DFT results

| Formula | Symmetry | Functional | Magnetic moment [μB per atom] |
|---|---|---|---|
| MoWN | P4/nmm | r²SCAN | 0.0 |
| Cu₃Ge₅P₆ | I4̄3m | r²SCAN+rVV10 | 0.0 |
| Ga₂Sc₂Sr₃BaO₁₀ | Ama2 | r²SCAN | 0.0 |
| Pd4Zn2As | P4/mmm | r²SCAN | 0.0 |
| MoCrSe₂S₂ | Pmc2₁ | r²SCAN+rVV10 | 0.0 |
| TcTe₂ | C2/m | vdW-DF-cx | 0.0 |
| NbTaAg₂S₄ | P6̄m2 | HSE06 | 0.0 |
| NiSeS | P3m1 | r²SCAN+rVV10 | 0.0 |
| AlGa₂ZnLaP₄O | P6₃mc | HSE06 | 0.0 |
| NaH | F4̄3m | r²SCAN | 0.0 |
| SnAlGa₄KP₆ | P3m1 | HSE06 | 0.0 |
| Na₂SO₃ | P3̄ | r²SCAN+rVV10 | 0.0 |